DFT results

When MgHfSi (space group #194) is calculated with DFT (PBEsol), the heat of formation is -0.20 eV/atom.
When Y2CO (space group #166) is calculated with DFT (PBEsol), the heat of formation is -1.81 eV/atom.
We ran DFT-LDA on TaNbSe8 (space group P422) and found that its heat of formation is -0.55 eV/atom.
When Ti2HfC3 (space group #139) is calculated with SCAN (remark: doubtful: it includes the strain energy of another functional's geometry), the heat of formation is -1.01 eV/atom.
When CdMgHg2STe3 (space group #39) is calculated with DFT (PBE), the heat of formation is -0.42 eV/atom.
When B6N5As (space group #189) is calculated with rev-vdW-DF2, the heat of formation is -0.74 eV/atom.
We ran DFT (PBE) on Sn3S2Se (space group Immm) (remark: doubtful: it includes the strain energy of another functional's geometry) and found that its heat of formation is -0.40 eV/atom.
When Gd2MnGa8 (space group #123) is calculated with PBE+U, the heat of formation is -0.40 eV/atom.